Computed values

Q: What does r²SCAN on r²SCAN+rVV10 geometries give for one Ne atom in a-SiN:H with 20 at.% H (Si₄₄N₆₂H₂₆ model) (most favorable site in one cell, center to nearest glass atom 2.18 Å before insertion, shortest contact after insertion 2.26 Å for Ne–H) (remark: not checked against measurements; the glass is a bond-switching model)?
A: The solution energy (relative to the free gas, negative if bound) is 0.12 eV.

Task: estimate the rev-vdW-DF2 on r²SCAN+rVV10 geometries result for one HF molecule in amorphous SiO₂ network (most favorable site in one cell, center to nearest glass atom 2.58 Å before insertion, shortest contact after insertion 1.67 Å for H–O) (remark: not checked against measurements; a learned potential made the glass).
Answer: solution energy (relative to the free gas, negative if bound) -0.41 eV

Q: What does RPBE on r²SCAN geometries give for interstitial Ti in amorphous W₃₆Si₁₄N₅₀ (starting positions at the largest voids, after relaxation, mean over sites) (remark: not checked against measurements; a learned potential made the glass; the glass settled further at some sites)?
A: The formation energy with μ_Ti = E(bulk Ti) is -1.79 eV.

Q: What does optB86b-vdW on r²SCAN geometries give for copper replacing nitrogen (Cu_N) in trigonal N1 Ta2 (No. 162) (lowest-energy inequivalent site) (remark: not checked against measurements)?
A: The solution energy of Cu relative to bulk Cu and N₂ is 6.38 eV.

Task: estimate the PBEsol on r²SCAN geometries result for interstitial Cu in amorphous GeSe₂ (charge state q = +1, electron chemical potential at midgap, average over the cells' most stable sites) (remark: not checked against measurements; a learned potential made the glass; the guest binds to a flaw of the glass in some cells; the glass settled further in some cells).
Answer: formation energy with μ_Cu = E(bulk Cu) 0.02 eV and solution energy relative to a free Cu atom -4.06 eV

Q: What does r²SCAN give for copper replacing titanium (Cu_Ti) in tetragonal N1 Ti2 (No. 136) (remark: not checked against measurements)?
A: The heat of solution of copper (references: bulk Cu and bulk Ti) is 3.29 eV.

Q: What does PBEsol on rescaled r²SCAN geometries give for F at a vacancy trap on the Si sublattice of orthorhombic Si2 Ti1 (No. 70) (F coordinated by 2 Ti and 1 Si, vacancy formation energy included, F referenced to F₂ gas and removed Si to elemental Si) (remark: not checked against measurements)?
A: The E_sol (no ZPE) is -0.10 eV and the zero-point-corrected dissolution energy (zero-point term from r²SCAN) is -0.09 eV.

Q: What does RPBE on r²SCAN geometries give for nickel in an interstitial position (Niᵢ) in cubic Hf1 N1 (No. 225) (remark: not checked against measurements; it pushes an atom of N off its site)?
A: The heat of solution of Ni from bulk nickel is 5.84 eV.

Task: estimate the PBEsol on r²SCAN geometries result for interstitial Ru in amorphous Ti₄₂Si₈N₅₀ (starting positions at the largest voids, after relaxation, mean over sites) (remark: not checked against measurements; a learned potential made the glass).
Answer: formation energy with μ_Ru = E(bulk Ru) 0.47 eV

Q: What does r²SCAN give for boron in an interstitial position (Bᵢ) in tetragonal Al2 Cu1 (No. 140) (lowest-energy site, B coordinated by 5 Al and 2 Cu, referenced to α-rhombohedral B) (remark: not checked against measurements)?
A: The E_sol (no ZPE) is 1.11 eV.

Q: What does r²SCAN give for interstitial Bi in amorphous Pd₇₈Cu₆Si₁₆ (starting positions at the largest voids, after relaxation, mean over sites) (remark: not checked against measurements; a learned potential made the glass)?
A: The formation energy with μ_Bi = E(bulk Bi) is 0.05 eV and the solution energy at the easiest hop's saddle against bulk Bi is 1.02 eV.

Task: estimate the r²SCAN result for F trapped at a vacancy of Al in Mo3Al (Pm-3n) (F next to 5 Mo, including the vacancy's formation, F taken from HF with release of H2, removed Al referred to the pure element) (remark: not checked against measurements).
Answer: E_sol (no ZPE) 5.10 eV and solution energy E_sol including zero-point energy 5.05 eV

Q: What does PBEsol on r²SCAN geometries give for cobalt replacing zirconium (Co_Zr) in hexagonal B2 Zr1 (No. 191) (remark: not checked against measurements; may not be converged with the cell's size)?
A: The heat of solution of cobalt (references: bulk Co and bulk Zr) is 4.90 eV.

Q: What does PBE0-D3(BJ) on r²SCAN+rVV10 geometries give for one H2O molecule in amorphous La₂O₃ network (most favorable site in one cell, center to nearest glass atom 2.48 Å before insertion, shortest contact after insertion 1.47 Å for H–O) (remark: not checked against measurements; a learned potential made the glass; for the intact gas, which may also react with the glass; a structure isn't fully relaxed)?
A: The solution energy (relative to the free gas, negative if bound) is -1.22 eV.

Task: estimate the RPBE on r²SCAN geometries result for Ni on C's site in Ta2C (P-3m1) (remark: not checked against measurements).
Answer: Ni impurity formation energy, referenced to bulk Ni and diamond 5.25 eV

Q: What does r²SCAN+rVV10 on rescaled r²SCAN geometries give for the bound vacancy–fluorine pair in hexagonal Ti (No. 194) (F coordination: 5 Ti, incl. E_f(vacancy), F source: HF, H₂ released) (remark: not checked against measurements)?
A: The E_sol (no ZPE) is 0.53 eV and the zero-point-corrected dissolution energy (zero-point term from r²SCAN) is 0.48 eV.

Task: estimate the r²SCAN on r²SCAN+rVV10 geometries result for one Kr atom in hydrogenated amorphous silicon carbide (SiC:H) with 42% H (modelled as Si40C44H60) (at one cell's lowest site, centred 2.82 Å from the nearest atom of the undisturbed glass, closest contact Kr to H 2.84 Å) (remark: not checked against measurements; the glass is a bond-switching model).
Answer: solution energy (relative to the free gas, negative if bound) -0.07 eV

Task: estimate the PBEsol on r²SCAN geometries result for interstitial K in amorphous Al₂O₃ (charge state q = +1, electron chemical potential at midgap, average over the cells' most stable sites) (remark: not checked against measurements; a learned potential made the glass; the glass settled further in some cells).
Answer: formation energy with μ_K = E(bulk K) -1.21 eV and solution energy relative to a free K atom -2.13 eV

Q: What does r²SCAN give for interstitial Mo in amorphous SiOCN containing 11% H (for q = 0, averaged over cells with only the lowest-energy site of each counted) (remark: not checked against measurements; the glass is a bond-switching model)?
A: The formation energy with μ_Mo = E(bulk Mo) is 3.59 eV and the solution energy relative to a free Mo atom is -2.03 eV.

Task: estimate the RPBE on r²SCAN geometries result for silver replacing tantalum (Ag_Ta) in tetragonal N5 Ta4 (No. 87) (remark: not checked against measurements).
Answer: heat of solution of silver (references: bulk Ag and bulk Ta) 4.99 eV

Q: What does optB86b-vdW on r²SCAN geometries give for tin replacing silicon (Sn_Si) in tetragonal Si2 W1 (No. 139) (element-rich limits at μi = μi(pure element) or where a vacancy formation energy reaches zero, other compounds neglected) (remark: not checked against measurements; may not be converged with the cell's size)?
A: The E_sol(Sn), W-rich, μ_Sn = E_bulk(Sn) is 1.73 eV and the E_sol(Sn), Si-rich, μ_Sn = E_bulk(Sn) is 2.19 eV.

Task: estimate the PBE0-D3(BJ) on r²SCAN+rVV10 geometries result for one triplet O2 molecule in amorphous SiOCN network in which 11% of the atoms are hydrogen (simulation cell Si₄₀O₄₀N₁₈C₁₀H₁₄) (most favorable site in one cell, center to nearest glass atom 2.8 Å before insertion, shortest contact after insertion 2.66 Å for O–H) (remark: not checked against measurements; the glass is a bond-switching model; the search can miss sites where the gas takes an electron or reacts).
Answer: solution energy (relative to the free gas, negative if bound) -0.22 eV

Task: estimate the PBEsol on rescaled r²SCAN geometries result for H at a vacancy trap on the Hf sublattice of cubic C1 Hf1 (No. 225) (H coordinated to 5 Hf, host C in off-lattice positions, vacancy formation energy included, H referenced to H₂ gas and removed Hf to elemental Hf) (remark: not checked against measurements).
Answer: E_sol (no ZPE) 7.79 eV and zero-point-corrected dissolution energy (zero-point term from r²SCAN) 7.81 eV

Task: estimate the PBEsol on r²SCAN geometries result for sodium replacing titanium (Na_Ti) in tetragonal Al3 Ti1 (No. 139) (remark: not checked against measurements).
Answer: heat of solution of sodium (references: bulk Na and bulk Ti) 2.89 eV